First-principles data

Zn2HgF6 (space group P-31m, no. 162) | r2SCAN+rVV10 | energy separation to the next band at the valence band maximum 0.00 eV | minimum splitting between the top two valence bands near the VBM 0.00 eV | energy separation between the CBM and the opposite-spin conduction band edge 0.00 eV | energy separation between the VBM and the opposite-spin valence band edge 0.00 eV
InLiF4 (space group Pbcn, no. 60) | r2SCAN+rVV10 | energy separation to the next band at the valence band maximum 0.04 eV | smallest vertical gap to the next band up among states near the conduction band edge 0.80 eV | minimum splitting between the top two valence bands near the VBM 0.00 eV | energy separation between the CBM and the opposite-spin conduction band edge 0.00 eV | energy separation between the VBM and the opposite-spin valence band edge 0.00 eV
SnGa2O4Cl2 (space group C2/m, no. 12) | r2SCAN+rVV10 | energy separation to the next band at the valence band maximum 0.24 eV | smallest vertical gap to the next band up among states near the conduction band edge 2.21 eV | minimum splitting between the top two valence bands near the VBM 0.06 eV
TiRb2F6 (space group P-3m1, no. 164) | r2SCAN+rVV10 | energy separation to the next band at the valence band maximum 0.05 eV | smallest vertical gap to the next band up among states near the conduction band edge 0.00 eV | minimum splitting between the top two valence bands near the VBM 0.00 eV